{"compound": "monoclinic NaLaScNbO6", "space_group": "C2/m, No. 12", "method": "DFT-r2SCAN", "remark": "doubtful", "average electron effective mass [m0]": 0.88}
{"compound": "orthorhombic ordered PbS0.25Se0.75", "space_group": "Pmm2, No. 25", "method": "GLLB-SC", "remark": "doubtful", "average electron effective mass [m0]": 0.18}
{"compound": "SnSiO4", "space_group": "P63", "method": "DFT-PBE", "average electron effective mass [m0]": 0.58}
{"compound": "18R-ZnS", "space_group": "R3m", "system": "+1% uniaxial strain along [0001]", "method": "WC", "average electron effective mass [m0]": 0.17, "lab value": "unstrained ZnS (phase not stated): electron mass = 0.28 m_e (300 K)"}
{"compound": "rutile MgF2", "space_group": "P4_2/mnm, No. 136", "system": "-0.8% uniaxial deformation along [110]", "method": "vdW-DF-C09", "average electron effective mass [m0]": 0.52}
{"compound": "cubic Cs2SnBr6", "space_group": "Fm-3m, No. 225", "system": "lattice parameters set to Cs2SnI6 values", "method": "rVV10", "average electron effective mass [m0]": 0.49}
{"compound": "Ge2SeTe", "system": "sheet, +2% uniaxial strain in its plane, at right angles to a shortest lattice vector", "method": "rev-vdW-DF2", "average electron effective mass [m0]": 0.36}
{"compound": "ZnAl2ZrN4", "space_group": "Pm", "method": "DFT-r2SCAN", "average electron effective mass [m0]": 0.36}
{"compound": "monoclinic Mg4CdHgO6", "space_group": "P2/m, No. 10", "method": "DFT (LDA)", "average electron effective mass [m0]": 0.27}
{"compound": "monoclinic Y2Al3BN6", "space_group": "Cm, No. 8", "system": "P = 1.5 GPa", "method": "DFT-PBE", "average electron effective mass [m0]": 0.49}
{"compound": "CdMg2ZnS3Se", "space_group": "Cm", "system": "-1.2% biaxial strain in the (001) plane", "method": "DFT-PBEsol", "average electron effective mass [m0]": 0.19}
{"compound": "h-BN", "space_group": "P63/mmc", "system": "at 4.5 GPa", "method": "rev-vdW-DF2", "average electron effective mass [m0]": 0.41}
{"compound": "W3MoSe8", "space_group": "P-6m2", "system": "+1% biaxial strain in the (0001) plane, other dimensions held", "method": "PBE+D3(BJ)", "average electron effective mass [m0]": 0.53}
{"compound": "SnGeN2", "space_group": "Ima2", "system": "-0.5% biaxial strain in the (001) plane", "method": "PBE+D3", "remark": "doubtful: the differences between the cells may be largely numerical noise or rounding", "average electron effective mass [m0]": 0.26}
{"compound": "InGaS2", "space_group": "P63mc", "method": "r²SCAN+rVV10", "average electron effective mass [m0]": 0.19}
{"compound": "monoclinic PdBrCl", "space_group": "Cc, No. 9", "system": "uniaxial strain ∥ [100]: +2%, transverse dimensions constant", "method": "rev-vdW-DF2", "average electron effective mass [m0]": 0.67}
{"compound": "LuTaCl8", "space_group": "P2", "method": "PBE+D3(BJ)", "remark": "doubtful", "average electron effective mass [m0]": 2.35}
{"compound": "tetragonal Pb3HfTi2O9", "space_group": "P4/mmm, No. 123", "method": "DFT-PBE", "average electron effective mass [m0]": 0.76}
{"compound": "rhombohedral Ti2Ni2GaP", "space_group": "R3m, No. 160", "method": "DFT-PBE", "average electron effective mass [m0]": 0.99}
{"compound": "monoclinic BaSrTi2O6", "space_group": "Cm, No. 8", "system": "biaxially strained by -3% in the (001) plane", "method": "DFT-PBE", "remark": "doubtful", "average electron effective mass [m0]": 0.65}
{"compound": "rhombohedral HfSiO4", "space_group": "R-3m, No. 166", "system": "(0001) plane strained biaxially by +1.5%, remaining dimensions unchanged", "method": "DFT-PBE", "average electron effective mass [m0]": 0.65}
{"compound": "orthorhombic HgGa2S4", "space_group": "Aem2, No. 39", "method": "DFT-PBEsol", "average electron effective mass [m0]": 0.17}
{"compound": "cubic ordered Ba0.75Sr0.25Te", "space_group": "Pm-3m, No. 221", "system": "-1% uniaxial deformation along [110]", "method": "DFT-PBEsol", "average electron effective mass [m0]": 0.35}
{"compound": "rock-salt KF", "system": "-1% uniaxial deformation along [001]", "method": "DFT-PBEsol", "average electron effective mass [m0]": 0.54}
{"compound": "rhombohedral LaInSc2O6", "space_group": "R3, No. 146", "method": "RPBE", "average electron effective mass [m0]": 0.61}
{"compound": "orthorhombic AlBN2", "space_group": "Amm2, No. 38", "system": "P = 3 GPa", "method": "optB88-vdW", "remark": "doubtful", "average electron effective mass [m0]": 0.68}
{"compound": "gray Se", "method": "rev-vdW-DF2", "average electron effective mass [m0]": 0.10}
{"compound": "AlN", "method": "DFT (LDA)", "average electron effective mass [m0]": 0.31}
{"compound": "monoclinic SnGeSb4S8", "space_group": "Cm, No. 8", "system": "lattice parameters set to SnGeSb4Se8 values", "method": "DFT-PBEsol", "average electron effective mass [m0]": 0.30}
{"compound": "rhombohedral Y2ScInN4", "space_group": "R3m, No. 160", "system": "biaxially strained by +1.2% in the (11-20) plane", "method": "DFT-PBEsol", "remark": "doubtful", "average electron effective mass [m0]": 0.35}
{"compound": "In3Ga3Al2N8", "space_group": "Cm", "system": "+3% biaxial strain in the (100) plane", "method": "DFT-PBE", "average electron effective mass [m0]": 0.10}
{"compound": "cubic Ni4TiSiO8", "space_group": "F-43m, No. 216", "method": "DFT-r2SCAN", "remark": "doubtful", "average electron effective mass [m0]": 3.55}